Computed values

We ran r2SCAN meta-GGA on Mg on Si's site next to interstitial O in 4H-SiC (P63mc) (4H polytype, charge -1, Cs symmetry, local vibrational mode: the 2nd highest of 2, mostly of atoms other than the defect's O) and found that its ¹²C→¹³C isotope shift of the harmonic frequency for one C atom 1.36 Å from the defect's O is -29.7 1/cm. We ran r2SCAN meta-GGA on the As–B complex (As_N–B_Ga) in wurtzite gallium(III) nitride (charge +4, C1 symmetry, local vibrational mode: the 5th highest of 5 found about its light atoms, in a phonon gap) (remark: its lab check passed, but had no case like this; further local modes may be missing) and found that its ¹¹B→¹⁰B isotope shift of the harmonic frequency for the defect's B atom is 3.4 1/cm.